beta-Ga2O3, Al_Ga-Ca_Ga pair, charge -1, on the Ga site with 6 O at 1.94 to 2.07 Å, atom: Al with 6 O at 1.82 to 2.00 Å, part of the defect
functional: r2SCAN ΔSCF
remark: such values missed their lab check, which had only other elements
Al 2p binding energy minus that of aluminum substituting for gallium in charge state 0: -0.56 eV
Al 2p BE shift due to initial-state effects, relative to the Al-on-Ga defect at q = 0: -0.56 eV
final-state component of the Al 2p CLS (vs. Al_Ga with q = 0): 0.00 eV

wurtzite AlN [P63mc], Cl on N's site, net spin 0 μB at charge 0 and 1 μB at charge -1
functional: DFT-HSE06
mass-weighted structural difference ΔQ = (Σ m_i ΔR_i²)^½ between charge states 0 and -1: 1.47 amu^½ Å
largest atom displacement on changing charge state, 0/-1: 0.15 Å

wurtzite ZnO [P63mc], Cu on Zn's site next to Li on Zn's site, charge 0, spin 1, about Cs symmetry
functional: DD-PBE0 on HSE06 geometries
summed spin population Σρ(Cu): 0.99 electrons
summed spin population Σρ(Li): 0.00 electrons
summed spin population Σρ(O): 0.97 electrons
summed spin population Σρ(Zn): 0.04 electrons

F interstitial in amorphous Ga-Zn-O (Ga:Zn = 1:2), site where it relaxes to a fluoride ion in the -1 charge state, d(F–Zn) = 2.04, 2.11, 2.14 Å, E_F = E_C, μ_F = ½E(F2)
functional: DFT-r2SCAN
remark: a learned potential made the glass; not checked against measurements; one site in one model
E^f (q = -1): -3.46 eV

Os [P63/mmc], dissolved Ti
functional: PBEsol on r2SCAN geometries
remark: the same calculation in r2SCAN missed its lab check on differences between solutes
equilibrium vacancy-mechanism diffusion activation energy Q, measured from its lowest-energy site: 6.63 eV

hydroxylated α-cristobalite SiO2(101) (single silanols, 4.9 OH/nm²), those unreacted O-H bonds that were held in place (3 per cell) around the step O-H* + Si(nPr)(OMe)3 → O-Si(OMe)3* + C3H8, cell area 1.6 nm²
functional: finite-field PBEsol
remark: not checked against measurements; the product may have lower forms; each bond is taken as a local mode
ΣI_IR of their stretches (after the step, E ∥ surface normal): 12 km/mol

clean (110) surface of tantalum, F atom (bonded to 3 Ta of the surface; one of 2 alike) of reacted NF3 (split into N (on Ta) and 3 × F (on Ta)), surface concentration Γ = 0.81 nm⁻²
functional: PBEsol ΔSCF on r2SCAN+rVV10 geometries
remark: not checked against measurements; other products may be lower
F 1s binding energy shift relative to F bonded to N in gas-phase NF3 (work function of the adsorbate-free surface added): -4.13 eV

the gas-phase dissociation VPhCl3 → VPhCl2 + Cl
functional: ωB97M-V//ωB97X-D3(BJ)
remark: not checked against measurements
bond dissociation energy at 0 K: 3.20 eV

α-AlF3(01-12) plus one AlF3 unit, ligand transfer F* + Zn(acac)2 → acac* + ZnF(acac), which hands acac to the added Al atom (originally bonded to 5 F), 1.92 nm² surface cell
functional: r2SCAN+rVV10
remark: not checked against measurements
adsorption energy before reaction (negative if bound): -2.23 eV
reaction energy with the surface in its lowest-energy configuration found, separated reactants to separated products: -0.24 eV

GaN, Al_Ga-N_i pair, charge +3, C3v symmetry, local vibrational mode: the highest of 6, mainly a stretch of N-N
functional: DFT-r2SCAN
harm. freq.: 2143 cm-1
vibrational wavenumber in the harmonic approximation using a cell with 72 sites and a single k point: 2160 cm-1
harmonic frequency ω with nitrogen-15 substituted for the defect's nitrogen-14 atom: 2106 cm-1
harmonic frequency with ¹⁵N substituted for ¹⁴N at an N site 1.12 Å from the defect N atom: 2108 cm-1

amorphous oxide with a metal composition of In:Ga:Zn = 5:1:3, O atom (bonded to 3 In and 1 Zn; to 4 In without the defect; 2.65 Å from the defect) at an O vacancy holding one H (charge -1; as H on metal; the missing O was bonded to 2 In and 2 Zn; nearest metals Zn at 1.7 Å, Zn at 2.0 Å, In at 2.3 Å, In at 2.4 Å and Ga at 3.5 Å)
functional: HSE06 on r2SCAN geometries
remark: such values missed their lab check; a learned potential made the glass; it may ionize in a larger cell; metals trap two of the electrons, and in HSE06 such forms are almost never as stable as charge +1
C_Q(¹⁷O): -3.38 MHz

CNTi2 [I4_1/amd, #141], bound F–vacancy pair, with the vacancy on the N site,, fluorine with 6 Ti in its first coordination shell
functional: RPBE on rescaled r2SCAN geometries
remark: not checked against measurements; the lowest interstitial has a host atom off its site, which may take a high barrier to reach; in the undisturbed crystal it would dissolve less, bind to vacancies much more strongly and perhaps move faster
binding energy of interstitial fluorine to the vacancy excluding ZPE (positive for attraction): 4.38 eV
E_b(F–vacancy) for interstitial F (positive = bound, incl. r²SCAN ZPE): 4.39 eV

CH_Se substitutional complex in monolayer 1T-ZrSe2 without substrate
functional: r2SCAN+rVV10+SOC
remark: a shallow level, mostly set by the cell's size; depends on the cell's size; one charge is never the lowest in HSE06 (negative U); such values missed their lab check
transition level ε(-/0) measured from the VBM: 0.14 eV
transition level ε(-/0) measured down from the CBM: 0.54 eV
ε(0/-1) vs. vacuum: -5.69 eV

initially bare Pd(111), after adsorbing 5.1 O per nm², removal of one surface atom as PdO(g), 0.79 nm² cell
functional: RPBE//r2SCAN+rVV10
remark: not checked against measurements; a rebuilt layer, which a real surface needn't reach; an upper bound; its electronic state is in doubt; r2SCAN+rVV10's magnetism here may be an artefact
E_rem, lowest value among the sites found, any ligands sourced from the surface: 4.13 eV

amorphous In-Ga oxide (In:Ga = 1:5), Ga atom (bonded to 4 O; 3.67 Å from the defect) at an O vacancy holding one H (charge +1; as H on metal; the missing O was bonded to 1 In and 2 Ga; nearest metals Ga at 1.6 Å, Ga at 2.0 Å, In at 2.5 Å, Ga at 3.3 Å and Ga at 3.6 Å)
functional: HSE06 on r2SCAN geometries
remark: such values missed their lab check; a learned potential made the glass
C_Q(⁷¹Ga): 23.2 MHz

amorphous In-Ga-Zn oxide (In:Ga:Zn = 1:2:1), O atom (neighbours Ga at 1.80 Å (which has 4 O), Ga at 1.97 Å (5 O), Zn at 2.03 Å (4 O), Zn at 2.49 Å (5 O); 2.17 Å from the defect) at an O vacancy (charge +2; the missing O was bonded to 2 Ga and 2 Zn; nearest metals Ga at 2.1 Å, Zn at 2.2 Å, Zn at 2.5 Å, Ga at 2.6 Å and Ga at 3.4 Å)
functional: r2SCAN with half a core hole
remark: such values missed their lab check; a learned potential made the glass
O K-edge XANES onset shift (same atom, with defect minus without): -0.47 eV
centre-of-gravity shift of the O K-edge absorption spectrum with respect to the same atom in the defect-free cell: -0.78 eV